Compound	Space group	Theory	DOS within ~0.2 eV of EF [states/eV per atom]	Fermi velocity averaged over the Fermi surface [10⁵ m/s]
Ti2C	P-3m1	OFR2	0.768	2.564